Crystal & Symmetry & Theory & Result & observed \\
\hline
IrSbS & Pca2_1 & r2SCAN, quasi-harmonic to first order & average linear CTE at 300 K (r2SCAN) 6.4 ppm/K; r2SCAN average linear TEC in the range 300–1000 K 7.0 ppm/K; r2SCAN-calculated mean Grüneisen constant at 300 K 1.45; thermal pressure coefficient αK_T at 300 K calculated with r²SCAN 2.92 MPa/K & - \\
FeCoGaSi & F-43m & r2SCAN, quasi-harmonic to first order & average linear CTE at 300 K (r2SCAN) 13.9 ppm/K; r2SCAN average linear TEC in the range 300–1000 K 15.0 ppm/K; r2SCAN-calculated mean Grüneisen constant at 300 K 2.30; thermal pressure coefficient αK_T at 300 K calculated with r²SCAN 7.77 MPa/K & - \\
MgIrSn & F-43m & r2SCAN, quasi-harmonic to first order & average linear CTE at 300 K (r2SCAN) 9.3 ppm/K; r2SCAN average linear TEC in the range 300–1000 K 9.8 ppm/K; r2SCAN-calculated mean Grüneisen constant at 300 K 1.60; thermal pressure coefficient αK_T at 300 K calculated with r²SCAN 3.13 MPa/K & - \\
Ni2Si3P5 & Imm2 & r2SCAN, quasi-harmonic to first order & average linear CTE at 300 K (r2SCAN) 4.7 ppm/K; r2SCAN average linear TEC in the range 300–1000 K 6.4 ppm/K; r2SCAN-calculated mean Grüneisen constant at 300 K 0.75; thermal pressure coefficient αK_T at 300 K calculated with r²SCAN 1.52 MPa/K & - \\
SrCdSbH & P4/nmm & r2SCAN, quasi-harmonic to first order & average linear CTE at 300 K (r2SCAN) 18.8 ppm/K; r2SCAN-calculated mean Grüneisen constant at 300 K 1.33; thermal pressure coefficient αK_T at 300 K calculated with r²SCAN 1.94 MPa/K & - \\
ZnSe & - & r2SCAN, quasi-harmonic to first order & average linear CTE at 300 K (r2SCAN) 7.9 ppm/K; r2SCAN average linear TEC in the range 300–1000 K 8.4 ppm/K; r2SCAN-calculated mean Grüneisen constant at 300 K 0.88; thermal pressure coefficient αK_T at 300 K calculated with r²SCAN 1.52 MPa/K & linear thermal expansion coefficient = 7.6 10⁻⁶/K (zincblende), Grüneisen parameter = 0 (zincblende, low-temperature limit, from thermal expansion) \\
Pa2Re3Al9 & Cmcm & r2SCAN, quasi-harmonic to first order & average linear CTE at 300 K (r2SCAN) 8.1 ppm/K; r2SCAN average linear TEC in the range 300–1000 K 8.9 ppm/K; r2SCAN-calculated mean Grüneisen constant at 300 K 1.59; thermal pressure coefficient αK_T at 300 K calculated with r²SCAN 3.47 MPa/K & - \\
Hf4Al3 & P6/mmm & r2SCAN, quasi-harmonic to first order & average linear CTE at 300 K (r2SCAN) 7.8 ppm/K; r2SCAN average linear TEC in the range 300–1000 K 8.2 ppm/K; r2SCAN-calculated mean Grüneisen constant at 300 K 1.39; thermal pressure coefficient αK_T at 300 K calculated with r²SCAN 2.82 MPa/K & - \\
La6Pd13Cd4 & Im-3m & r2SCAN, quasi-harmonic to first order & average linear CTE at 300 K (r2SCAN) 13.4 ppm/K; r2SCAN average linear TEC in the range 300–1000 K 13.7 ppm/K; r2SCAN-calculated mean Grüneisen constant at 300 K 2.00; thermal pressure coefficient αK_T at 300 K calculated with r²SCAN 3.86 MPa/K & - \\
Li2HF & R-3m & r2SCAN, quasi-harmonic to first order & average linear CTE at 300 K (r2SCAN) 37.3 ppm/K; r2SCAN-calculated mean Grüneisen constant at 300 K 1.54; thermal pressure coefficient αK_T at 300 K calculated with r²SCAN 5.22 MPa/K & - \\
TiW3 & Fm-3m & r2SCAN, quasi-harmonic to first order & average linear CTE at 300 K (r2SCAN) 5.3 ppm/K; r2SCAN average linear TEC in the range 300–1000 K 5.7 ppm/K; r2SCAN-calculated mean Grüneisen constant at 300 K 1.64 & - \\
LaB2C2 & P4/mbm & r2SCAN, quasi-harmonic to first order & average linear CTE at 300 K (r2SCAN) 5.2 ppm/K; r2SCAN average linear TEC in the range 300–1000 K 6.5 ppm/K; r2SCAN-calculated mean Grüneisen constant at 300 K 1.13; αa (300 K, r2SCAN) 1.2 ppm/K; r2SCAN lattice thermal expansion coefficient (1/b)(db/dT) at 300 K 1.2 ppm/K; coefficient of linear thermal expansion parallel to c at 300 K from DFT with the r2SCAN functional 13.0 ppm/K & - \\
HfMoAl & Cmcm & r2SCAN, quasi-harmonic to first order & average linear CTE at 300 K (r2SCAN) 6.8 ppm/K; r2SCAN average linear TEC in the range 300–1000 K 7.2 ppm/K; r2SCAN-calculated mean Grüneisen constant at 300 K 1.46; thermal pressure coefficient αK_T at 300 K calculated with r²SCAN 3.22 MPa/K & - \\
CoNiBeSi & F-43m & r2SCAN, quasi-harmonic to first order & average linear CTE at 300 K (r2SCAN) 9.4 ppm/K; r2SCAN average linear TEC in the range 300–1000 K 10.8 ppm/K; r2SCAN-calculated mean Grüneisen constant at 300 K 1.68; thermal pressure coefficient αK_T at 300 K calculated with r²SCAN 5.96 MPa/K & - \\
Ag7Sn & P-6m2 & r2SCAN, quasi-harmonic to first order & average linear CTE at 300 K (r2SCAN) 21.9 ppm/K; r2SCAN-calculated mean Grüneisen constant at 300 K 2.72; thermal pressure coefficient αK_T at 300 K calculated with r²SCAN 6.16 MPa/K & - \\
rock-salt SrO & Fm-3m & r2SCAN, quasi-harmonic to first order & average linear CTE at 300 K (r2SCAN) 12.4 ppm/K; r2SCAN average linear TEC in the range 300–1000 K 13.3 ppm/K; r2SCAN-calculated mean Grüneisen constant at 300 K 1.58; thermal pressure coefficient αK_T at 300 K calculated with r²SCAN 3.40 MPa/K & linear thermal expansion coefficient = 13.5 10⁻⁶/K (cubic, 293 to 923 K), Grüneisen parameter = 1.68 (rock-salt, thermodynamic, from thermal expansion, compressibility and specific heat) \\
LaThP2 & R-3m & r2SCAN, quasi-harmonic to first order & average linear CTE at 300 K (r2SCAN) 7.4 ppm/K; r2SCAN average linear TEC in the range 300–1000 K 7.8 ppm/K; r2SCAN-calculated mean Grüneisen constant at 300 K 1.40; thermal pressure coefficient αK_T at 300 K calculated with r²SCAN 2.07 MPa/K & - \\
Zr5Ir3N & P6_3/mcm & r2SCAN, quasi-harmonic to first order & average linear CTE at 300 K (r2SCAN) 9.4 ppm/K; r2SCAN average linear TEC in the range 300–1000 K 9.9 ppm/K; r2SCAN-calculated mean Grüneisen constant at 300 K 2.32; thermal pressure coefficient αK_T at 300 K calculated with r²SCAN 5.30 MPa/K & - \\
half-Heusler HfIrSb & F-43m & r2SCAN, quasi-harmonic to first order & average linear CTE at 300 K (r2SCAN) 6.3 ppm/K; r2SCAN average linear TEC in the range 300–1000 K 6.6 ppm/K; r2SCAN-calculated mean Grüneisen constant at 300 K 1.68 & - \\
BaCu2S2 & I4/mmm & r2SCAN, quasi-harmonic to first order & average linear CTE at 300 K (r2SCAN) 24.3 ppm/K; r2SCAN-calculated mean Grüneisen constant at 300 K 2.50; thermal pressure coefficient αK_T at 300 K calculated with r²SCAN 5.14 MPa/K & - \\
NaCl-type SrS & - & r2SCAN, quasi-harmonic to first order & average linear CTE at 300 K (r2SCAN) 13.0 ppm/K; r2SCAN average linear TEC in the range 300–1000 K 13.6 ppm/K; r2SCAN-calculated mean Grüneisen constant at 300 K 1.42 & linear thermal expansion coefficient = 14 10⁻⁶/K (rock salt, 298 K) \\
AlGe3Si6 & I-4m2 & r2SCAN, quasi-harmonic to first order & average linear CTE at 300 K (r2SCAN) 3.4 ppm/K; r2SCAN average linear TEC in the range 300–1000 K 4.3 ppm/K; r2SCAN-calculated mean Grüneisen constant at 300 K 0.50 & - \\
KLaO2 & R-3m & r2SCAN, quasi-harmonic to first order & average linear CTE at 300 K (r2SCAN) 14.9 ppm/K; r2SCAN average linear TEC in the range 300–1000 K 15.8 ppm/K; r2SCAN-calculated mean Grüneisen constant at 300 K 1.48 & - \\
Ca2RhH6 & Fm-3m & r2SCAN, quasi-harmonic to first order & average linear CTE at 300 K (r2SCAN) 17.7 ppm/K; r2SCAN-calculated mean Grüneisen constant at 300 K 1.46; thermal pressure coefficient αK_T at 300 K calculated with r²SCAN 2.84 MPa/K & - \\